monoclinic ordered Hf0.25Zr0.75N (C2/m), C_N (next to 1 Hf and 5 Zr), doped with 12.5% carbon
functional: DFT (PBEsol)
density of states within about 0.4 eV of the Fermi level: 0.290 states/eV per atom